DFT results

AuLaAs [No. 194], (11-20) facet, 8.8 Å thick film | HSE | workfunction 3.9 eV
HMgOF [No. 31] | DD-r2SCANH | computed VBM–CBM gap 9.9 eV